antiparallel-stacked HfSe$_{2}$ bilayer in the AbC AcB configuration, anion sites in capitals, lowest plane first, at a biaxial strain of -2% / optB86b-vdW (remark: not checked against measurements; rough, as the gap is nearly or fully closed) / electrostatic potential step (vacuum above minus below): 92.6 mV / interlayer shear mode of rigid layers: 11.7 cm-1 / interlayer breathing mode of rigid layers: 27.2 cm-1 / mean electrostatic potential at the upper layer's atoms minus the lower's: 79.5 mV
amorphous Al2O3 with 7.2 OH per nm², reaction O-H* + MoO2Br2 → O-MoO2Br* + HBr at a full inhibitor layer of bis(dimethylamino)dimethylsilane (bound by SiMe2(NMe2)2 + H* → SiC4H12N* + C2H7N; 1.8 per nm²), less one molecule per cell,, 1.11 nm² cell, gas at 10 Pa / transition-state theory on optB88-vdW//r²SCAN+rVV10 (remark: not checked against measurements; one patch of a glass that a learned potential made; the slab has a lower form; with estimated vibrations) / Arrhenius activation energy of the reaction from the adsorbed state (400 °C): 0.68 eV / log10 of the rate constant of the reaction from the adsorbed state in s⁻¹ (400 °C): 8.1 / log10 of the reverse rate constant in s⁻¹ (400 °C): 8.6 / Arrhenius activation energy of desorption of the gaseous product (400 °C): 0.33 eV / log10 of the rate constant of desorption of the gaseous product in s⁻¹ (400 °C): 12.3 / log10 of the reaction probability per collision (400 °C): -0.1
zinc-blende indium phosphide, gallium at the phosphorus position, overall spin moment 3 μB when the defect charge is +1, 2 μB when it is 0 / HISS (remark: the same atoms are lower as another defect; the spin is unsure; this method missed its lab check) / transition level above valence band (+1/0): 0.63 eV / transition level below conduction band (+1/0): 1.10 eV
bixbyite indium(III) oxide, sulfur at the oxygen position, charge +3, spin 1/2, about C1 symmetry, nucleus: O with 1 S at 1.59 Å and 2 In at 2.42 to 2.44 Å, 1.59 Å from the atom with the most spin / r²SCAN on HSE06 geometries (remark: this charge is never the stable one; in a test radical the isotropic part was over 25% off the all-electron value) / isotropic ¹⁷O hyperfine coupling a: -28.0 MHz / axial ¹⁷O hyperfine coupling b (A∥ = a + 2b): -35.7 MHz
the reaction Ta((CH3)3CN)(NH2)* → Ta((CH3)3CNH)(NH)* on N-terminated ε-TaN(10-11) / rev-vdW-DF2 / N-H distance in the transition state (breaking bond): 1.33 Å / N-H distance in the transition state (forming bond): 1.29 Å / magnitude of the transition state's imaginary frequency (rigid slab): 1604 cm-1 / net Bader charge on the adsorbate in the transition state: 0.13 e / zero-point correction to the forward barrier: -0.14 eV
one platinum atom on free-standing graphene with a six-atom hole (one ring) whose 6 rim atoms each carry one hydrogen atom, at the first-order saddle point of the penetration path / r²SCAN+rVV10 / distance from the sheet's mid-plane: 0.28 Å / Bader charge of Pt: 0.10 e / Hirshfeld moment of Pt: 0.00 μB / net spin moment: 0 μB / shortest Pt-H distance: 1.84 Å / shortest Pt-C distance: 2.06 Å
non-crystalline In–Ga–Zn oxide with [In]:[Ga]:[Zn] = 2:1:2, O atom (bonded to 3 Zn; 3.18 Å from the defect) at interstitial H (charge -1; as H on metal; nearest metals In at 1.9 Å, In at 2.0 Å, Zn at 3.1 Å, Zn at 3.2 Å and In at 3.3 Å) / LAK on r²SCAN geometries (remark: such values missed their lab check; a learned potential made the glass; the structure isn't a minimum in HSE06; usually not the lowest form at this charge) / quadrupole coupling C_Q of ¹⁷O: 2.67 MHz
HfF$_{4}$(100), reaction Hf(NMe2)3* + F* → Hf vacancy + HfF(NMe2)3(g) at a top Hf atom (originally bonded to 6 F), simulation cell with a 1.52 nm² cross-section parallel to the surface / ωB97M-V//r²SCAN+rVV10 (remark: not checked against measurements; a state may be metastable) / desorption energy of the etch product: 3.47 eV
gaseous triethylphosphine (PEt3), C atom (bonded to 2 H, C and P; one of 3 alike), isolated gas-phase molecule / RPBE ΔSCF on r²SCAN+rVV10 geometries / core-level C 1s binding energy (from the vacuum level, calibrated to one measured line): 290.08 eV / core-level C 1s binding-energy shift (relative to C bonded to 4 H in gaseous CH4): -0.76 eV
GeSi3 in P-4m2, W on Ge's site, an ordered alloy / DD-RSH-CAM (remark: a charge may not be stable; this method missed its lab check) / highest stable charge: 0.00 e / lowest stable charge: -1 e
amorphous In-Zn oxide (In:Zn = 5:1), In atom (bonded to 5 O; to 4 O without the defect; 2.43 Å from the defect) at interstitial H (charge -1; as a hydroxyl; nearest metals In at 2.4 Å, In at 2.6 Å, In at 2.6 Å, In at 2.9 Å and In at 3.0 Å) / DFT-r2SCAN (remark: such values missed their lab check, which had only other elements; a learned potential made the glass; it may ionize in a larger cell; metals trap two of the electrons, and in HSE06 such forms are almost never as stable as charge +1; includes a lasting rearrangement of the glass) / quadrupole coupling C_Q of ¹¹⁵In: -242 MHz / field-gradient asymmetry η: 0.87
formation of RhO* and hfac* from RhO(hfac)* on the Rh(111) substrate, hfac: hexafluoroacetylacetonate / optB88-vdW//rev-vdW-DF2 (remark: the same calculation in rev-vdW-DF2 missed its lab check) / activation barrier from the adsorbed reactant: 0.77 eV
polar orthorhombic Hf$_{0.5}$Zr$_{0.5}$O$_{2}$ (space group 29) with cation-site Y at 6.25% and compensating O vacancies on 1.56% of the O sublattice, (001) film, +2% biaxial strain, one Hf$_{15}$Zr$_{15}$Y$_{2}$O$_{63}$ SQS / DFT-r2SCAN (remark: not checked against measurements) / mean static permittivity (at fixed strain): 26.2 / static permittivity normal to the film (at fixed strain): 27.7 / mean optical permittivity: 4.78 / static permittivity along the long axis a (at fixed strain): 21.4 / static permittivity along b (at fixed strain): 29.6 / static permittivity along the polar axis c (at fixed strain): 27.7
amorphous InGaZnO4, O atom (neighbours Zn at 1.93 Å (which has 4 O), Zn at 2.04 Å (4 O), Zn at 2.09 Å (5 O), In at 2.13 Å (5 O); 2.58 Å from the defect) at an O vacancy holding one H (charge +1; as H on metal; the missing O was bonded to 2 In, 1 Ga and 1 Zn; nearest metals Ga at 2.0 Å, In at 2.3 Å, Zn at 2.3 Å, In at 2.4 Å and Zn at 3.3 Å) / DFT-r2SCAN (remark: such values missed their lab check; a learned potential made the glass; the sign means little, as η is near 1) / quadrupole coupling C_Q of ¹⁷O: -1.76 MHz / field-gradient asymmetry η: 0.93
the first transition state in the aqueous cleavage of the Si-N bond of Si(OH)3-N(SiH3)2 (a cluster model of silicon nitride) by HO2⁻ (keeping its O-O bond), 3 further explicit waters, etchant at 1 mol/L, associative path; at this point: Si-O forms / B3LYP-D4/C-PCM / Si-N distance (bond to the leaving group): 1.734 Å / magnitude of the imaginary frequency: 99 cm-1 / Si-O distance (forming bond): 2.389 Å / angle between the forming bond and the bond to the leaving group: 82 degrees
quartz (silica) in P3$_{2}$21, germanium at the silicon position neighboring arsenic at the silicon position, charge 0, spin 1/2, about C1 symmetry, nucleus: Si with 4 O at 1.61 to 1.62 Å, 3.18 Å from the atom with the most spin / DFT-HSE06 (remark: this charge is never the stable one; the isotropic part lacks core polarization) / isotropic ²⁹Si hyperfine coupling a: -20.3 MHz / axial ²⁹Si hyperfine coupling b (A∥ = a + 2b): -1.38 MHz
gas-phase reaction Si(CH3)3(OCH(CH2N(CH3)2)(CH3)) → Si(CH3)3(OC(CH2)(CH3)) + HN(CH3)2 / r²SCAN-D4//PBE0-D3(BJ) (remark: not checked against measurements) / reaction enthalpy at 298 K: 56.6 kJ/mol
Al adatom on Al(111), ε$_{biax}$ = +1.5% / r²SCAN+rVV10 (remark: this method missed its lab check on metal adatoms) / adsorption energy from the free atom (negative if bound): -2.931 eV
initially bare wurtzite ZnO(10-10), after replacing 3.0 O per nm² by 2 F each, reaction O(surface) + 2 HF(g) → 2 F(surface) + H2O(g), 1.34 nm² cell / HSE06//r²SCAN+rVV10 (remark: not checked against measurements) / mean reaction energy (from zero up to this coverage): -1.56 eV / mean reaction energy (from 1.5 per nm² up to this coverage): -1.51 eV
gaseous tetrakis(dimethylamino)germane (Ge(NMe2)4), Ge atom (bonded to 4 N), isolated gas-phase molecule / HSE06 ΔSCF on r²SCAN+rVV10 geometries (remark: a 3p hole stands in for the 3d one) / core-level Ge 3d5/2 binding energy (from the vacuum level, calibrated to one measured line): 35.94 eV / core-level Ge 3d5/2 binding-energy shift (relative to Ge bonded to 4 H in gaseous GeH4): -0.91 eV
atomic Cl adsorbed on GaN(10-10), with one NH2 on each top Ga and one H on each top N, coverage 1.01 per nm² / HSE06-D3//r²SCAN+rVV10 (remark: not checked against measurements) / adsorption energy (negative if bound): -1.46 eV / adsorption energy (against half a free Cl2 molecule): -0.14 eV
OH-terminated m-HfO$_{2}$($\bar{1}$11) (terminal OH: 2.3 nm⁻², bridging OH: 2.3 nm⁻²), F atom (bonded to Cl) of intact adsorbed ClF3, adsorbed at a surface density of 0.76 × 10¹⁴ per cm² / r²SCAN on r²SCAN+rVV10 geometries (remark: partly dissociated, with a bond stretched by over 18%; at best metastable, as a reacted form is lower; less sure, as electrons probably drifted into a level that the hole pulls down) / Bader charge of F (with the core hole, counting its charge): 0.08 e / adsorbate's gain of Bader electrons with the core hole (which overstates the charge transfer): 0.45
atomic N adlayer on Si-terminated Mo$_{5}$Si$_{3}$(110), 1.01 nm² of surface per periodic cell / rev-vdW-DF2 (remark: the surface itself rearranges) / work function (14.9 per nm²): 5.43 eV / mean Bader charge per adsorbate (14.9 per nm²): -1.95 e / work function (17.9 per nm²): 5.71 eV / mean Bader charge per adsorbate (17.9 per nm²): -1.84 e
clean (0001) surface of ruthenium, dicarbonyl(cyclopentadienyl)cobalt adsorbed on a full inhibitor layer of bis(dimethylamino)dimethylsilane (bound by SiMe2(NMe2)2 → SiC6H17N2* + ½ H2; 1.9 per nm²), less one molecule per cell,, surface cell area 1.57 nm², p = 10 Pa / transition-state theory on r²SCAN+rVV10 (remark: not checked against measurements; with estimated vibrations) / log10 of the equilibrium fractional coverage by the intact molecule, ignoring reactions (250 °C): 0.0
BaTiO$_{3}$(001) thin-film capacitor (polar tetragonal P4mm phase) with Ir-terminated IrAl(001) electrodes at zero bias (short circuit), 16 cation planes thick, ending in TiO2 below and BaO above, CsCl-type IrAl strained to fit the film, abrupt single-domain model / spin-polarized r²SCAN+rVV10 on geometries relaxed without spin (remark: not checked against measurements; the electrode is strained by up to 6.2%) / energy difference between the polarities (polarized up minus down): -0.53 J/m²
aqueous cleavage of the Ge-Ge bond of GeH3-GeH3 (a cluster model of germanium) by HF2⁻, adduct-free direct pathway, 1 M etchant, 3 added explicit waters / PBE0-D3(BJ)/SMD//B3LYP-D4 (remark: this method missed its lab check; the change with temperature is unreliable; rough, as its top isn't a saddle; ωB97M-V's barriers for Ge and SiGe are far above those from measured etch rates) / log10 of the Eyring rate per bond in s⁻¹ (80 °C, 1 mol/L of etchant): -10.7
gaseous Ga(acac)3, name: tris(acetylacetonato)gallium / ωB97M-V without VV10//ωB97X-D3(BJ) (remark: not checked against measurements) / mean static electronic polarizability: 34.9 Å³
gaseous MoCl4(NHtBu), name: (tert-butylamido)tetrachloromolybdenum / ωB97M-V//ωB97X-D3(BJ) (remark: not checked against measurements) / adiabatic ionization energy: 8.63 eV
monoclinic HfO$_{2}$, space group P21/c, doped with scandium (12.5% of cation sites) and containing 3.12% compensating oxygen vacancies, unstressed, disorder represented by a single Hf$_{28}$Sc$_{4}$O$_{62}$ quasirandom cell / DFT-PBEsol (remark: not checked against measurements) / energy relative to the polar Pca21 phase: -56.6 meV per formula unit
first intermediate in the aqueous cleavage of the Si-Si bond of Si(OH)-Si under the dimer of a nine-atom cage cut from Si(100) and capped with H (a cluster model of silicon) by OH⁻, 3 further explicit waters, etchant at 1 mol/L, associative path; at this point: adduct / B3LYP-D4/C-PCM / Si-Si distance (bond to the leaving group): 2.377 Å
polar orthorhombic ZrO$_{2}$ (space group 29) with cation-site Cr at 18.8% and compensating O vacancies on 4.69% of the O sublattice, cell and ions relaxed to zero stress, single Zr$_{26}$Cr$_{6}$O$_{61}$ SQS cell, single-domain state, 1 along the long axis, 3 along P measured from the fluorite phase / r²SCAN+rVV10 (remark: not checked against measurements; the polar phase is strongly distorted) / elastic constant C44: 75 GPa / elastic constant C55: 45 GPa / elastic constant C66: 85 GPa
the aqueous equilibrium [Fe(H2O)6]³⁺ + C10H12N2O8⁴⁻ ⇌ [Fe(C10H12N2O8)(H2O)]⁻ + 5 H2O, ligand, in any protonation state: ethylenediaminetetraacetate / ωB97M-V/C-PCM//B3LYP-D4 with no outer waters (remark: the same calculation in ωB97M-V/SMD missed its lab check; a ligand is largely a radical, so the oxidation state is only formal) / log10 of the binding constant at 25 °C: 95.6